Calculated properties

* NaMo3N4 (R3m): r²SCAN with the coupling to phonons r2SCAN Sommerfeld coefficient 13.07 mJ/(mol K²)
* Sc2TaMnC4 (P63/mmc): DFT (r2SCAN) E_f -0.63 eV/atom